α-cristobalite SiO2(101) with 4.9 single silanols per nm², etch step (*O)3Sn(OH) + HF(g) → (*O)3SnF + H2O(g) (HF replacing OH; Sn in place of the reacting Si atom), 1.63 nm² cell by HSE06-D3(BJ)//r2SCAN+rVV10 (remark: r2SCAN+rVV10 missed its lab check on barriers; a higher saddle may lie on the way; the saddle covers only a later part of the step; the saddle covers only part of the step) -> transition-state energy relative to the adsorbed products 0.12 eV
(2×1)-reconstructed Si(100) carrying one Cl on every dimer atom, etch step (*Si)2(*SiCl)Si• + IF5(g) → (*Si)2(*SiCl)SiF + IF4(g) (the dangling bond taking F from IF5), A = 1.18 nm² per surface cell by HSE06-D3(BJ)//r2SCAN+rVV10 with a ωB97M-V cluster correction (remark: r2SCAN+rVV10 missed its lab check on barriers; its electronic state is in doubt; semilocal DFT tends to lower or remove radicals' barriers) -> E$_{TS}$ − E$_{products}$(ads) 2.27 eV, effective barrier including desorption, defined as the largest rise from any state to a later state 0.36 eV
missing O atom near the interface of amorphous HfO$_2$ with amorphous In$_2$O$_3$, 0.6 Å into the amorphous In2O3 from interface 1, total charge +2, reaction: H in the O vacancy + H on a nearby anion → the vacancy + H2 by DFT-HSE06 (remark: one path at one site in one model; not checked against measurements) -> backward barrier 0.21 eV
O vacancy near the interface of orthorhombic Hf$_{0.5}$Zr$_{0.5}$O$_2$(100) on amorphous SiO$_2$, 0.7 Å into the orthorhombic Hf0.5Zr0.5O2 from interface 1, total charge 0, reaction: the O vacancy + H2 → 2 H on its cations by HISS (remark: one path at one site in one model; the H2 is bound to the site; a doubtful saddle; no saddle lies above both ends; more than one step, with one saddle converged; not checked against measurements) -> backward barrier 2.24 eV
near-interface oxygen vacancy in a-SiO$_2$/a-InGaZnO$_4$, structural model 2, 1.8 Å into the amorphous SiO2 from interface 1, total charge 0, reaction: Si-Si + HF → Si-F + H-Si by r2SCAN+rVV10 (remark: one path at one site in one model; may include a change elsewhere in the stack; not checked against measurements) -> backward barrier 3.84 eV
bare monoclinic HfO2(-111), etch step NF3(g) → F (on 1 Hf) + NF2 (on 1 Hf) (NF3 breaking its N-F bond), 1.31 nm² cell by RPBE//r2SCAN+rVV10 (remark: not checked against measurements; its electronic state is in doubt) -> barrier height for the reverse reaction 0.53 eV
a C dangling bond (backed by three Si) near the interface of SiO2 on the polar faces of 4H-SiC, 0.8 Å into the 4H-SiC from interface 2, the C face, (000-1), of 4H-SiC against SiO2, total charge 0, reaction: C• + H2 → C-H + H by RPBE (remark: one path at one site in one model; the products have a lower arrangement; the same calculation in HSE06 missed its lab check) -> backward barrier 0.06 eV, ΔE = E$_{final}$ − E$_{initial}$ -0.04 eV
Si dangling bond back-bonded to three O atoms near the interface of SiO$_2$ on Si$_{0.5}$Ge$_{0.5}$(001) strained to Si, 3.6 Å into the amorphous SiO2 from interface 2, total charge 0, reaction: Si• + H2O → Si-OH + H by DFT-r2SCAN (remark: one path at one site in one model; an end point may not be fully relaxed; not checked against measurements) -> backward barrier 0.78 eV
missing O atom near the interface of amorphous HfO$_2$ with amorphous SiO$_2$, 5.5 Å into the amorphous HfO2 from interface 1, total charge +1, reaction: H in the O vacancy → the vacancy + H on a nearby anion by DFT-HSE06 (remark: one path at one site in one model; the products have a lower arrangement; not checked against measurements) -> backward barrier 0.12 eV, ΔE = E$_{final}$ − E$_{initial}$ 2.73 eV
an N dangling bond (backed by two Si) near the interface of Si3N4 on the polar faces of Al0.25Ga0.75N, 1.8 Å into the amorphous Si3N4 from interface 2, the N face, (000-1), of Al0.25Ga0.75N against Si3N4, total charge 0, reaction: among the atoms of N• + H2, a step that breaks N-H and N-H and forms N-Si, N-H and Si-H by HISS (remark: one path at one site in one model; a more direct path may be much lower; the dangling bond's spin starts on another atom; more than one step, with one saddle converged; the products have a lower arrangement; not checked against measurements) -> backward barrier 0.27 eV
α-AlF$_3$(01$\bar{1}$2) with a single AlF$_3$ ad-unit, ligand transfer F* + AlCl(CH3)2 → CH3* + AlFCl(CH3), which hands CH3 to the added Al atom (originally bonded to 5 F; already with 2 CH3 in place of as many F), A = 1.92 nm² per surface cell by rev-vdW-DF2//r2SCAN+rVV10 (remark: r2SCAN+rVV10 missed its lab check on barriers; a higher saddle may lie on the way; other bonds change too) -> E$_{TS}$ − E$_{products}$(ads) 1.28 eV, effective barrier including desorption, defined as the largest rise from any state to a later state 2.06 eV
V_O near the interfaces of SiO$_2$ on polar-terminated GaN, 1.2 Å into the amorphous SiO2 from interface 1, the Ga face, (0001), of GaN against SiO2, total charge +1, reaction: H in the O vacancy → the vacancy + H on a nearby anion by DFT-HSE06 (remark: one path at one site in one model; the products have a lower arrangement; not checked against measurements) -> backward barrier 1.50 eV, ΔE = E$_{final}$ − E$_{initial}$ 0.95 eV